With HSEsol, we obtain for V_P (q = 0) in Ru3P2 (P-3m1) (simulation box of 30 atoms) a density of states within about 0.4 eV of the Fermi energy of 0.427 states/eV per atom.
With PBEsol, we obtain for Au_Cu (q = 0) (site 2 of 7) in AuCu14Al (Amm2) (simulation box of 48 atoms) a density of states within about 0.4 eV of the Fermi energy of 0.308 states/eV per atom.
Calculations on Cu_Zn in V2Ir3Zn (P4/mmm) (1 in every 4 substituted) with rev-vdW-DF2 yield a density of states within about 0.4 eV of the Fermi energy of 0.890 states/eV per atom.
Calculations on zirconium monogermanide (Cmcm) with HSE06 yield a density of states within about 0.4 eV of the Fermi energy of 0.307 states/eV per atom.
With rev-vdW-DF2, we obtain for Sc_i (q = 0) in Sc3ZnAl3Ge2 (P31m) (simulation box of 27 atoms) a density of states within about 0.4 eV of the Fermi energy of 0.546 states/eV per atom.
With AM05, we obtain for Fe_Ru in KRuO3 (R-3m) (1 in every 8 substituted) a density of states within about 0.4 eV of the Fermi energy of 0.342 states/eV per atom, a spin polarization near EF of -5.81 %, a total spin moment per cell of 1.539 μ_B and a maximum local spin moment of 1.198 μ_B.
Calculations on LaFeCN (P4/nmm) with PBEsol yield a density of states within about 0.4 eV of the Fermi energy of 0.420 states/eV per atom.
With LDA, we obtain for V_Ca (q = 0) (site 2 of 3) in Ca5AuZn4 (P4/mmm) (simulation box of 40 atoms) a density of states within about 0.4 eV of the Fermi energy of 0.695 states/eV per atom.
Calculations on Ni_Ge (site 2 of 2) in CrSi2-type tantalum digermanide (Ni doping level: 5.56%) with HSE06 yield a density of states within about 0.4 eV of the Fermi energy of 0.254 states/eV per atom.
With PBEsol, we obtain for a neutral Fe vacancy in ScFe4Ga4Al4 (I4/mmm) (26-atom cell) a density of states within about 0.4 eV of the Fermi energy of 0.597 states/eV per atom, a spin polarization near EF of -20.74 %, a total spin moment per cell of 8.297 μ_B and a maximum local spin moment of 1.647 μ_B.
With BLYP, we obtain for Mg6LaCu2 (P4/mmm) a density of states within about 0.4 eV of the Fermi energy of 0.545 states/eV per atom.
Calculations on Pt_Ir in SrLaIr (P2_1/m) (1 in every 8 substituted) with HSE06 yield a density of states within about 0.4 eV of the Fermi energy of 0.452 states/eV per atom.
With HSE06, we obtain for Cu_Ir in D019 MoIr3 (1 in every 18 substituted) a density of states within about 0.4 eV of the Fermi energy of 0.486 states/eV per atom.
With r2SCAN, we obtain for Nb_Sc in ScZrSnC (P-3m1) (1 in every 8 substituted) (remark: doubtful: the average over energy may be far from the value at the Fermi level itself, and can even change the other way) a density of states within about 0.4 eV of the Fermi energy of 0.392 states/eV per atom.
Calculations on Rh substituting for Co in HfCo2B2 (I4/mmm) (25% Rh) with r²SCAN+SOC yield a density of states within about 0.4 eV of the Fermi energy of 0.377 states/eV per atom.
With r²SCAN+SOC, we obtain for Cu substituting for Si in BaSi2 (P6/mmm) (1 in 24) (remark: doubtful: the cells may differ in a second way, such as a distortion that only some of them made, so their differences needn't come from the stated change) a density of states within about 0.4 eV of the Fermi energy of 0.437 states/eV per atom.
With r2SCAN, we obtain for S_P in NiAs-type aluminium phosphide (1 in every 24 substituted) a density of states within about 0.4 eV of the Fermi energy of 0.087 states/eV per atom.
With OFR2, we obtain for MgAu2Sn (P4/mmm) a density of states within about 0.4 eV of the Fermi energy of 0.321 states/eV per atom.
Calculations on Sb substituting for Sn (site 1 of 2) in MoReSn2S8 (P1) (1 in 6) with HSE06 yield a density of states within about 0.4 eV of the Fermi energy of 0.196 states/eV per atom.
Calculations on a neutral O vacancy in La3ZnO (Imma) (30-atom cell) with LDA yield a density of states within about 0.4 eV of the Fermi energy of 0.789 states/eV per atom.
With r2SCAN, we obtain for Ti_Mn in MnCoPd3Ni3 (P4mm) (1 in every 4 substituted) a density of states within about 0.4 eV of the Fermi energy of 0.780 states/eV per atom, a spin polarization near EF of -53.42 %, a total spin moment per cell of 30.51 μ_B and a maximum local spin moment of 3.874 μ_B.
Calculations on Rh_Co in Mn2CoAl (P4mm) (1 in every 8 substituted) with r2SCAN yield a density of states within about 0.4 eV of the Fermi energy of 0.625 states/eV per atom, a spin polarization near EF of -22.56 %, a total spin moment per cell of 62.07 μ_B and a maximum local spin moment of 3.545 μ_B.
Calculations on TiNb6Ga (Amm2) with r2SCAN yield a density of states within about 0.4 eV of the Fermi energy of 0.999 states/eV per atom.
Calculations on YPdAs2 (C2/m) with HSE06 yield a density of states within about 0.4 eV of the Fermi energy of 0.505 states/eV per atom.
Calculations on N_i (q = 0) in ZrTi2AgN (P4/mmm) (simulation box of 30 atoms) with r2SCAN yield a density of states within about 0.4 eV of the Fermi energy of 0.638 states/eV per atom.
Calculations on Fe9Mo3Co2 (Amm2) with PBEsol yield a density of states within about 0.4 eV of the Fermi energy of 1.070 states/eV per atom, a spin polarization near EF of -15.81 %, a maximum local spin moment of 2.493 μ_B and an E_mix (ref. Fe6Co and Mo6Co, both I4/mmm) of 53.62 meV per atom.
With HSE06, we obtain for Ir_Ru in Sc4Ru2PdGa (R-3m) (1 in every 8 substituted) a density of states within about 0.4 eV of the Fermi energy of 0.346 states/eV per atom.
Calculations on Li substituting for Ga in Mg6ZnGa (I4/mmm) (1 in 5) with PBEsol yield a density of states within about 0.4 eV of the Fermi energy of 0.375 states/eV per atom.
With rVV10, we obtain for Se_Te (q = 0) (site 2 of 2) in Pt5S5Se3Te2 (P3m1) (simulation box of 45 atoms) a density of states within about 0.4 eV of the Fermi energy of 0.304 states/eV per atom.
Calculations on Cl substituting for Se (site 2 of 2) in NbW3S6Se2 (P3m1) (1 in 8) with r²SCAN+rVV10+SOC yield a density of states within about 0.4 eV of the Fermi energy of 0.279 states/eV per atom.
With SOGGA, we obtain for Mg5In4Ga (P4/mmm) a density of states within about 0.4 eV of the Fermi energy of 0.377 states/eV per atom.
Calculations on W2Si3Ge (Amm2) with PBEsol yield a density of states within about 0.4 eV of the Fermi energy of 0.365 states/eV per atom.